Simulation summary

## HfTaNb (P3m1, no. 156), (11-20) face, film thickness 9.4 Å
PET-OMAD-S (machine-learned potential) results
surface energy: 2.0 J/m²

## Hf$_2$MnIn (P4/mmm, no. 123), (110) face, film thickness 8.9 Å
PBEsol results
surface energy: 1.8 J/m²

## Yb4As3 (I-43d), neutral As vacancy, 28-atom cell
TASK results
density of states within about 0.4 eV of the Fermi level: 0.321 states/eV per atom

## ZnCd$_4$Se$_5$ (I-4, no. 82)
PET-MAD-S 1.6 (machine-learned potential) results
volume: 27 Å³ per atom

## MoSSe (Pmma, no. 51), 2D sheet, 1-layer-thick film
PBEsol+DMFT results
largest lasting moment of a d shell in the paramagnet: 0.000 μB
largest instantaneous moment of a d shell: 1.738 μB

## YWN$_3$ (C2/m, no. 12), (010) face, film thickness 5.3 Å
SevenNet-0 (machine-learned potential) results
surface energy: 1.0 J/m²

## uranium nitride chloride (P4/nmm, no. 129), (100) face, film thickness 11.4 Å
PBEsol results
surface energy: 1.0 J/m²

## MgZrN$_2$, (001) surface slab, t$_{film}$ ≈ 11 Å, surface ∥ parent {11-20}_hex, Cd replacing the outermost Mg
rev-vdW-DF2 results
ionization potential: 4.2 eV

## CaC$_2$N$_2$S$_2$ (C2/c, no. 15), Y-for-Ca substitution (Y$_{Ca}$), x_Y = 25%
LDA results
computed widest gap near the Fermi level: 2.829 eV
computed gap between filled and empty levels: 0.000 eV

## Mn3FeAl4 (P4/mmm), Ga substituting for Fe, 1 in 4
r2SCAN results
remark: doubtful: it includes the strain energy of another functional's geometry
substitution energy: -0.4 eV

## ZnGePAs (I2$_1$2$_1$2$_1$, no. 24), Si-for-P substitution (Si$_{P}$), 1 out of 8
HSE06 results
computed widest gap near the Fermi level: 1.265 eV
computed gap between filled and empty levels: 0.000 eV

## RbSr2BiO5 (Immm), (100) surface, 4.2 Å film
HSE06 results
ionization potential: 5.2 eV

## Fe$_2$Au$_4$Pd$_3$ (C2/m, no. 12)
PET-OMat-S (machine-learned potential) results
bulk modulus: 148 GPa

## HfTi$_2$O$_6$ (P1, no. 1), neutral Li at an interstitial site (Li$_{i}$), 36-site supercell
PBEsol results
net spin moment of the cell: 1 μB
largest spin moment on one atom: 0.241 μB

## InAlS$_2$ (I4/mcm, no. 140), neutral S vacancy (V$_{S}$), 32-site supercell
HSE06 results
density of states within about 0.4 eV of the Fermi level: 0.046 states/eV per atom

## orthorhombic EuCoO$_3$, (001) face, film thickness 10.5 Å
HSE06 results
remark: doubtful: it includes the strain energy of another functional's geometry
surface energy: 1.3 J/m²

## rhombohedral antimony(III) telluride (R-3m, no. 166), Ni-for-Sb substitution (Ni$_{Sb}$), 1 out of 14
PBEsol+DMFT results
largest lasting moment of a d shell in the paramagnet: 0.581 μB
largest instantaneous moment of a d shell: 1.003 μB

## ytterbium(II) bromide (Pnnm, no. 58), (010) face, film thickness 6.8 Å
PBEsol results
remark: 4f levels left out
ionization potential: 7.3 eV

## Hf2Ta2WC5 (R-3m), Cr substituting for W, 1 in 4
r2SCAN results
remark: doubtful
substitution energy: -0.5 eV

## Zr$_2$SnMo$_3$Se$_{12}$ (P312, no. 149)
r2SCAN+rVV10 results
net moment: 0.3 μB per atom

## Ca$_3$Mg$_4$La (P4/mmm, no. 123), neutral La-on-Ca antisite (La$_{Ca}$) (site 1 of 2), 32-site supercell
PBEsol results
density of states within about 0.4 eV of the Fermi level: 0.934 states/eV per atom

## ZrTa$_2$AlC$_2$ (P6$_3$/mmc, no. 194), neutral Zr-on-Al antisite (Zr$_{Al}$), 48-site supercell
r2SCAN results
mean outward shift of the defect site's first shell of neighbours: 0.045 Å
largest shift of a host atom: 0.106 Å

## Y4O (Pm-3m), Hf substituting for Y (12-fold site), 1 in 32
r2SCAN+SOC results
substitution energy: 0.1 eV

## Cd5Hg3Se4Te4 (Pm), As substituting for Te (site 1 of 4), 1 in 8
PET-OMat-S (machine-learned potential) results
substitution energy: 1.3 eV